Computed values

## ikunolite (Bi4S3) [R-3m]
DFT (PBEsol) results
near-Fermi-level density of states (DOS, window half-width ≈ 0.2 eV): 0.171 states/eV per atom

## ZrNbV2Ge2 [#99]
LDA+SOC results
near-Fermi-level density of states (DOS, window half-width ≈ 0.2 eV): 0.469 states/eV per atom